Computed values

[PBE] GeSiN2O (Cm), -0.8% biaxial strain in the (100) plane (remark: doubtful): shortest distance from Ge to its first shell of neighbours = 1.788 Å